{"compound": "K2SrCoH5", "space_group": "I4mm", "method": "hybrid DFT (HSE06)", "theoretical band-gap energy [eV]": 0.78}
{"compound": "LaPdSi3", "space_group": "I4mm, #107", "experiment": "band gap = 0 eV (BaNiSn3 type, a metal, no gap)", "method": "r2SCAN+rVV10", "theoretical band-gap energy [eV]": 0.00}
{"compound": "K2Pd3IrTe4", "space_group": "P-4m2", "method": "DFT (r2SCAN)", "theoretical band-gap energy [eV]": 0.00}
{"compound": "Li3CuS2", "space_group": "P-4m2, #115", "method": "hybrid DFT (HSE06)", "V/N [Å^3/atom]": 14.8}
{"compound": "C15 ZrZn2", "space_group": "Fd-3m", "experiment": "saturation moment per atom = 0.04 μB (ground state)", "method": "DFT (PBEsol)", "net spin moment [μB/atom]": 0.27}
{"compound": "ZrB12", "space_group": "Fm-3m, #225", "system": "wavelength: 633, thickness: 10", "method": "r2SCAN, for the best-conducting or the mean polarisation", "ħω_p of the lowest plasmon (most conductive polarisation or polarisation average) [eV]": 1.97}
{"compound": "RhSbS", "space_group": "P213, #198", "method": "DFT (r2SCAN)", "high-frequency dielectric constant ε_∞": 17.71, "min ω_opt(Γ) [cm⁻¹]": 112, "highest zone-centre phonon wavenumber with the longitudinal-optical (LO) correction [cm⁻¹]": 345, "mean infrared-active phonon frequency [cm⁻¹]": 187}
{"compound": "BaPdAs2", "space_group": "Cmcm, #63", "method": "r2SCAN+rVV10", "formation energy per atom [eV atom⁻¹]": -0.94}